DFT results

Sr2AgHgBi2 in P3m1, -0.75% biaxial strain in the (0001) plane by MACE-MPA-0 (machine-learned potential) => cell volume per atom 32 Å3/atom
TaNi2Si2 in I4/mmm by HSE => calculated band-gap energy 0.0 eV
β-O by BEEF-vdW => net magnetic moment μ 1.0 μ_B/atom
Ni2CuIn2 in P3m1 by HSE => DOS within ~0.2 eV of E_F 0.417 states/eV per atom, Hill-averaged shear modulus G_H 34.34 GPa, Hill Young's modulus E_H 93.30 GPa, C11 165.1 GPa, C12 95.79 GPa, C13 67.00 GPa
RuTiTaO6 in P42nm, -1.5% biaxial strain in the (001) plane by r²SCAN => lattice parameter along the a axis 4.652 Å, lattice constant c 9.057 Å, theoretical density 7.216 g/cm3, mean nearest-neighbour distance 1.962 Å, shortest Ta–X distance (X in the first shell) 1.966 Å, longest Ta–neighbour distance in the first coordination sphere 2.015 Å
PbHg4S5 in I4/mmm, at 2 GPa by r²SCAN => DOS within ~0.2 eV of E_F 0.238 states/eV per atom
Fe2Pt2Pd5 in C2/m, spins alternating (110) planes by GGA-PBEsol => theoretical density 13.52 g/cm3, mean nearest-neighbour distance 2.671 Å
Pb2Y2ZnW2O12 in R-3 by MACE-MPA-0+D3(BJ) (machine-learned potential) => C44 54.38 GPa, ν_H 0.322, speed of sound (longitudinal, polycrystalline) 4.848 km/s, v_t (polycrystal) 2.486 km/s, Θ_D (elastic) 353.8 K